When an ultrathin sheet of MgPbO2 (ε_biax = -1.5% in plane) is calculated with DFT (PBEsol), the average nearest-neighbor distance is 2.061 Å, the thickness between the outermost atoms is 1.597 Å, the shortest bond length from O to its first coordination sphere is 1.982 Å and the maximum first-shell O–neighbour separation r_max is 1.982 Å. When cubic PbZrO3 [Pm-3m] is calculated with DFT (PBEsol), the average nearest-neighbor distance is 2.238 Å, the length of lattice vector a is 4.134 Å and the average distance from the Zr site to its 6 nearest neighbors is 2.067 Å. As measured, it has a = 4.15 Å (cubic, 573 K). When Mn2PtNi5 [Cmmm, orthorhombic] (+2% [100] uniaxial strain, lateral dimensions fixed) is calculated with DFT (PBEsol), the average nearest-neighbor distance is 2.506 Å, the shortest bond length from Ni to its first coordination sphere is 2.484 Å and the maximum first-shell Ni–neighbour separation r_max is 2.642 Å. We ran DFT (PBEsol) on orthorhombic tridymite (SiO2) [C2221] (+3% uniaxial strain along [010], other dimensions held) and found that its average nearest-neighbor distance is 1.616 Å, its shortest bond length from Si to its first coordination sphere is 1.613 Å and its maximum first-shell Si–neighbour separation r_max is 1.622 Å. When WMoS2Se2 [P3m1] (+1% biaxial strain in the (0001) plane, other dimensions held) is calculated with PBE+D3(BJ), the average nearest-neighbor distance is 2.454 Å, the shortest bond length from S to its first coordination sphere is 2.412 Å and the maximum first-shell S–neighbour separation r_max is 2.419 Å. When Ga4Ge3 [C2/m, monoclinic] (lattice parameters set to Sn4Ge3 values) is calculated with DFT (PBE), the average nearest-neighbor distance is 2.891 Å and the d_avg (Ga site to first-shell neighbours) is 3.329 Å. When ordered Sn0.25Ge0.75S0.5Se0.5 [Pm, monoclinic] (+1.6% (001) biaxial strain, out-of-plane dimension fixed) is calculated with rev-vdW-DF2, the average nearest-neighbor distance is 2.536 Å, the shortest bond length from Sn to its first coordination sphere is 2.653 Å and the maximum first-shell Sn–neighbour separation r_max is 2.771 Å. We ran DFT (PBEsol) on a sheet of LaScGeI2 and found that its average nearest-neighbor distance is 2.961 Å, its thickness between the outermost atoms is 7.062 Å, its length of lattice vector a is 4.192 Å and its average distance from the Sc site to its 6 nearest neighbors is 2.900 Å. When Nb2MnSi6 [C222, orthorhombic] (+3% (001) biaxial strain, out-of-plane dimension fixed) is calculated with DFT (PBE), the average nearest-neighbor distance is 2.545 Å, the shortest bond length from Nb to its first coordination sphere is 2.586 Å and the maximum first-shell Nb–neighbour separation r_max is 2.806 Å. When Ta2Rh [I4/mcm] (on the lattice of Zr2Rh) is calculated with DFT (r2SCAN), the average nearest-neighbor distance is 2.821 Å and the average distance from the Ta site to its 15 nearest neighbors is 3.241 Å. We ran DFT (PBEsol) on ZrTiN2 [P2/m] (+2.4% uniaxial strain along [001], other dimensions held) and found that its average nearest-neighbor distance is 2.180 Å, its shortest bond length from Ti to its first coordination sphere is 2.126 Å and its maximum first-shell Ti–neighbour separation r_max is 2.195 Å. When YFe3 [R-3m, rhombohedral] (+2% (0001) biaxial strain, out-of-plane dimension fixed) is calculated with DFT (PBEsol), the average nearest-neighbor distance is 2.550 Å, the shortest bond length from Y to its first coordination sphere is 2.927 Å and the maximum first-shell Y–neighbour separation r_max is 3.381 Å. When an ultrathin sheet of ordered Sn0.5Ge0.5Se2 (ε_biax = -1.2% in plane) is calculated with DFT (PBEsol), the average nearest-neighbor distance is 2.578 Å, the thickness between the outermost atoms is 3.151 Å, the shortest bond length from Ge to its first coordination sphere is 2.552 Å and the maximum first-shell Ge–neighbour separation r_max is 2.573 Å. When ordered HgS0.5Se0.25Te0.25 [P3m1, trigonal] (-3% (11-20) biaxial strain, out-of-plane dimension fixed) is calculated with DFT (PBE), the average nearest-neighbor distance is 2.600 Å, the shortest bond length from S to its first coordination sphere is 2.532 Å and the maximum first-shell S–neighbour separation r_max is 2.616 Å. We ran DFT (PBE) on TiZr2O6 [P-3m1, trigonal] (lattice parameters set to HfZr2O6 values) and found that its average nearest-neighbor distance is 2.160 Å and its average distance from the Ti site to its 8 nearest neighbors is 2.154 Å. We ran DFT (PBEsol) on ZnSe [P63mc, hexagonal] (lattice parameters set to ZnS values) and found that its average nearest-neighbor distance is 2.319 Å and its average distance from the Se site to its 4 nearest neighbors is 2.321 Å.